Simulation summary

Compound & Space group & Case & Theory & Remark & Electron affinity χ [eV] \\
\hline
MoO4Zr & I4_1/amd & (110)-oriented surface, 5.3 Å film & TM & - & 3.06 \\
BiSbSeTe2 & R-3m & two-dimensional crystal, 3 layers & r2SCAN+D3(BJ) & doubtful & 4.43 \\
Al2MoO6 & P4_2/mnm & (001)-oriented surface, 17.1 Å film & LAK & - & 3.85 \\
Cd5OS4 & I-4m2 & (100)-oriented surface, 8.1 Å film & LDA & doubtful: the cells may differ in a second way, such as a distortion that only some of them made, so their differences needn't come from the stated change & 4.86 \\
HLaO & R-3m & (11-20)-oriented surface, 10.0 Å film & r2SCAN & - & 1.05 \\
MgCd3Zn2S6 & P31m & (10-10) surface, 17.9 Å film & r2SCAN+D4 & - & 3.90 \\
SSe2Zn3 & I-4m2 & (100)-oriented surface, 7.8 Å film & HLE16 & - & 4.26 \\
In2MnS6Zr2 & C2/m & (010)-oriented surface, 16.3 Å film & HISS & not the ground state & 4.06 \\